r²SCAN+rVV10 with HSE06 band edges run on orthorhombic BaSi2O5(100)/hexagonal LiO(10-10) finished: hole barrier from the film into the substrate = -1.09 eV, electron barrier from the substrate into the film = 1.23 eV
HSE06 + spin-orbit coupling run on In0.4375Ga0.5625As0.9375Sb0.0625/In0.375Al0.125Ga0.5As0.625Sb0.375 on InP(001) finished: electron barrier from the first layer into the second layer = 0.302 eV, hole barrier from the first layer into the second layer = -0.231 eV, calculated band gap Eg of the first layer = 0.539 eV, calculated band gap Eg of the second layer = 0.611 eV
r²SCAN+rVV10 run on rhombohedral Bi(01-12) deposited on cubic CaSe(100) finished: minimum distance across the interface d_min = 3.51 Å, interface dipole = 0.439 eV
r²SCAN+rVV10 run on zircon-type YVO4(100) covered by Re(0001) (remark: this method failed a lab check: a work of adhesion's change between two substrates) finished: W_sep = 1.00 J/m², work of adhesion Wad (at most 2γ_metal) = 1.00 J/m², contact angle = 133 degrees
r²SCAN run on Be3Ga8GeSi2B2As16 (space group P1) finished: G = 58 GPa, Young's modulus = 141 GPa
r²SCAN+rVV10 run on Pm-3n Nb3Pt(100) on P63mc AlN(10-10), fit 2 (remark: this method failed a lab check: work of separation) finished: W_sep = 3.98 J/m²
HSE06 with r²SCAN's spin-orbit shift run on BiTeI on CdPSe3 finished: calculated band gap Eg of the bottom layer = 2.37 eV, calculated band gap Eg of the top layer = 1.17 eV
r²SCAN+rVV10 run on cubic Rh(100) deposited on cubic NaCl(100) (remark: this method failed a lab check: work of separation) finished: W_sep = 0.721 J/m²
r²SCAN+rVV10 run on P-31m Ta2N(10-10) on Fm-3m CdF2(110) (remark: this method failed a lab check: work of separation) finished: W_sep = 2.65 J/m²
r²SCAN+rVV10 with HSE06 band edges run on Fm-3m MgS(100) on F-43m CuCl(110) finished: hole barrier from the film into the substrate = -0.924 eV, electron barrier from the substrate into the film = 0.547 eV
r²SCAN+rVV10 run on W(110) on V-ended V2AlC(0001) (211 MAX structure) finished: W_sep = 5.87 J/m², work of adhesion Wad (at most 2γ_metal) = 5.87 J/m², contact angle = 59.9 degrees, interfacial separation = 2.26 Å
r²SCAN+rVV10 run on cubic BaF2(111) deposited on orthorhombic Ag2O3(110) finished: W_sep = 0.509 J/m², minimum distance across the interface d_min = 2.32 Å, interface dipole = -0.480 eV
a dielectric-dependent hybrid + spin-orbit coupling run on β-Al0.5In0.25Ga1.25O3/β-Al1.5In0.25Ga0.25O3 heterojunction on β-Al1.25In0.5Ga0.25O3(−201) finished: electron barrier from the first layer into the second layer = 0.695 eV, calculated band gap Eg of the first layer = 5.12 eV, calculated band gap Eg of the second layer = 6.17 eV
r²SCAN+rVV10 with HSE06 band edges run on P-3m1 HfS2(0001) on P21/m V2O5(001) finished: hole barrier from the film into the substrate = 2.26 eV, electron barrier from the substrate into the film = 1.27 eV
HSE06 + spin-orbit coupling run on GaAs0.4375Sb0.5625/In0.25Al0.75As on In0.3125Ga0.6875As(001) finished: electron barrier from the first layer into the second layer = 0.178 eV, hole barrier from the first layer into the second layer = 0.975 eV, calculated band gap Eg of the first layer = 0.752 eV, calculated band gap Eg of the second layer = 1.91 eV
r²SCAN+rVV10 run on Fm-3m Pt(111) on P-3m1 HfS2(0001) finished: minimum distance across the interface d_min = 2.34 Å, interface dipole = 0.532 eV